Simulation summary

1. Na2PbZnF6 [Fm-3m]: GGA-PBEsol minimum optical phonon frequency ω_min at the Γ point (imaginary modes negative) -132.0 cm⁻¹, relative permittivity εr (electronic contribution, averaged over directions) 2.542, static refractive index n(0) averaged over directions 1.594, signed birefringence (nε − nω) 0.000
2. Nb3As [Pm-3n]: HSEsol minimum optical phonon frequency ω_min at the Γ point (imaginary modes negative) 120.4 cm⁻¹
3. MnPt3O6 [Cmmm]: HSE (remark: not the ground state) calculated E_gap 1.24 eV
4. Sc4In3N7 [R3m]: BEEF-vdW direction-averaged hole mass mh (harmonic mean) 0.451 m_0
5. Mg3Pd2Ag3 [P-62m]: SevenNet-0 (machine-learned potential) atomic volume 17.9 A^3/atom
6. 2H-GaP, +0.75% biaxial strain in the (10-10) plane: GGA-PBEsol strain-induced change in total energy 1.295 meV per atom, average in-plane stress (tensile positive) 1.363 GPa
7. ordered Cd0.4Hg0.6S [R3m]: GGA-PBEsol atomic volume 25.1 A^3/atom
8. ordered Si0.75Ge0.25N [Pm]: r2SCAN+D3(BJ) relative permittivity εr (electronic contribution, averaged over directions) 5.040, static refractive index n(0) averaged over directions 2.245
9. CdAl4As4S [R3m], +1% biaxial strain in the (10-10) plane, other dimensions held: r²SCAN (remark: without LO-TO splitting) highest phonon wavenumber at q = 0 (without LO–TO splitting) 445 cm⁻¹
10. ordered Al0.5In0.5Sc [Pmmm]: GGA-PBEsol density of states N(E) averaged over approximately EF ± 0.2 eV 0.878 states/eV per atom, Fermi-surface average of vF 2.661 10⁵ m/s, VRH shear modulus G 44.78 GPa, Hill Young's modulus EH 112.6 GPa, intraband plasma frequency ωp (isotropic average) 3.407 eV, ρ × λ (directional average) 15.65 10⁻¹⁶ Ω m²
11. InAl3P3Sb [Pmm2]: r²SCAN calculated lowest direct bandgap 1.280 eV
12. W2MoGeC4 [P3m1], -0.5% biaxial strain in the (11-20) plane: HSE atomic volume 12.4 A^3/atom